Calculated properties

CdZnSSe (space group No. 160), (11-20) surface, 4.0 Å thin film by DFT (PBEsol) => E$_{vac}$ − E$_{CBM}$ 3.69 eV
Mn$_2$CdSi (space group No. 123) by DFT (PBEsol) => V/N 13.4 Å^3/atom
WMoS$_2$Te$_2$ (space group No. 187), neutral interstitial hydrogen, 24-atom host supercell by r2SCAN+rVV10 (remark: doubtful) => net spin magnetic moment per cell 0.438 Bohr magnetons, maximum spin magnetic moment on a single atom 0.071 Bohr magnetons
Al4PSbAs2 (space group Pm) by PBE+D3(BJ) => V/N 23.6 Å^3/atom
CdSn$_5$O$_6$ (space group No. 6), sheet, 2 ML by PBE+D3(BJ) => cleavage energy E$_{cl}$ 0.65 J/m^2
Zr6PtGa2 (space group P-62m), neutral Zr vacancy (14-fold site), 27-atom cell by DFT (PBE) => D(E) averaged from about 0.4 eV below to about 0.4 eV above E$_F$ 1.066 states/eV per atom
LaP$_3$O$_9$ (lanthanum metaphosphate) (space group No. 20), neutral missing oxygen atom (site 1 of 5), 26-atom simulation cell, with respect to the elemental phases by DFT (r2SCAN) => E$_{form}$ 4.28 eV
PbSnOF$_2$ (space group No. 59) by DFT (PBEsol) => V/N 17.7 Å^3/atom
ordered Ge$_{0.5}$Si$_{0.5}$O$_2$ (space group No. 4), neutral missing germanium atom, 24-atom host supercell by WC => theoretical max. energy gap near E$_F$ 2.541 eV, theoretical occupied-unoccupied gap 1.117 eV
shandite Co$_3$Sn$_2$S$_2$, antimony-for-tin substitution (8-fold site), Sb doping level: 25% by WC (remark: doubtful: the moment doesn't fit the electron count, so bands are partly filled on this k-mesh) => net spin magnetic moment per cell 2.701 Bohr magnetons, maximum spin magnetic moment on a single atom 0.528 Bohr magnetons
NbSSe (space group No. 164), sheet, 3 ML by PBE+D3(BJ) => D(E) averaged from about 0.2 eV below to about 0.2 eV above E$_F$ 0.883 states/eV per atom
GeSi2N4 (space group P21/m) by DFT (PBE) => V/N 11.3 Å^3/atom
LiAlS$_2$ (lithium aluminum disulfide) (space group No. 156), neutral missing aluminum atom, 36-atom simulation cell, with respect to the elemental phases by WC (remark: doubtful: it includes the strain energy of another functional's geometry) => E$_{form}$ 3.22 eV
zinc-blende InP (space group F-43m), (110) surface, 8.4 Å film by DFT (PBEsol) => ionisation energy 5.25 eV; vs expt.: ionisation energy = 5.69 eV (zincblende, (110) face, 300 K, photoemission)
AgAl$_3$ (space group No. 65), palladium-for-silver substitution, 1 in every 8 substituted by optB88-vdW => D(E) averaged from about 0.4 eV below to about 0.4 eV above E$_F$ 0.360 states/eV per atom
face-centered cubic tin, (110) surface, 8.4 Å thin film by DFT (r2SCAN) => average nearest-neighbor distance ⟨d$_{NN}$⟩ 3.123 Å, slab thickness between the outermost nuclei 6.109 Å, closest atom–atom distance 3.054 Å
VCrP2Se8 (space group C2), sheet, 1 layer by r2SCAN+rVV10 => ΔE$_f$ -0.38 eV/atom
Au$_2$InGa$_2$ (space group No. 194) by optB86b-vdW => D(E) averaged from about 0.4 eV below to about 0.4 eV above E$_F$ 0.346 states/eV per atom
ordered NiGe$_{0.5}$Si$_{0.5}$ (space group No. 26), (010) surface, 11.2 Å thin film by DFT-LDA => D(E) averaged from about 0.2 eV below to about 0.2 eV above E$_F$ 0.504 states/eV per atom
ordered Sb$_2$S$_{1.5}$Se$_{1.5}$ (space group No. 31), sheet, 2 ML by DFT-LDA => electron band mass 0.23 m_0
Ga$_2$AsBi (space group No. 160), (11-20) surface, 8.4 Å thin film by DFT-LDA => theoretical E$_g$ 0.51 eV
Ga$_4$N$_2$PAs (space group No. 156), cadmium-for-gallium substitution (next to 4 N), Cd doping level: 25% by rSCAN => D(E) averaged from about 0.4 eV below to about 0.4 eV above E$_F$ 0.230 states/eV per atom
CuAgIn$_2$S$_4$ (space group No. 40) by DFT (PBE) (remark: doubtful: it includes the strain energy of another functional's geometry) => enthalpy of mixing ΔH$_{mix}$ from the Ama2 end members AgInS$_2$ and CuInS$_2$ 12.01 meV/atom
TiSiGe (space group No. 22), (110) surface, 4.3 Å thin film by DFT (r2SCAN) => D(E) averaged from about 0.2 eV below to about 0.2 eV above E$_F$ 0.380 states/eV per atom
Al$_4$SiO$_8$ (space group No. 12) by DFT-LDA (remark: doubtful: it includes the strain energy of another functional's geometry) => ΔE$_f$ -3.35 eV/atom
Ti$_2$AlSi$_3$ (space group No. 38), (010) surface, 3.6 Å thin film by PET-OMAD-S (machine-learned potential) => surface energy 2.14 J/m^2
MnP-type tungsten phosphide by DFT (PBE) => D(E) averaged from about 0.2 eV below to about 0.2 eV above E$_F$ 0.416 states/eV per atom
PbSnTe$_2$ (space group No. 166), neutral antisite tin on the tellurium sublattice, 28-atom host supercell by DFT (PBEsol) (remark: doubtful) => net spin magnetic moment per cell 0.070 Bohr magnetons
B1 barium sulphide, (110) surface, 13.7 Å thin film by DFT (r2SCAN) (remark: doubtful: it includes the strain energy of another functional's geometry) => surface energy 0.74 J/m^2
TaW$_2$ (space group No. 69), neutral missing tungsten atom, -1.2% biaxial strain in the (001) plane (cubic {110}), 36-atom supercell, Ta-rich conditions by SevenNet-l3i5 (machine-learned potential) => E$_{form}$ 2.77 eV
MnCoPtNi (space group No. 25) by DFT (PBEsol) => D(E) averaged from about 0.2 eV below to about 0.2 eV above E$_F$ 1.133 states/eV per atom, average electron speed at the Fermi level 2.297 10⁵ m/s, spin polarization near the Fermi level -14.86 %, maximum spin magnetic moment on a single atom 3.200 Bohr magnetons
WSiC$_2$ (space group No. 160), (11-20) surface, 9.3 Å thin film by DFT-LDA => theoretical E$_g$ 0.00 eV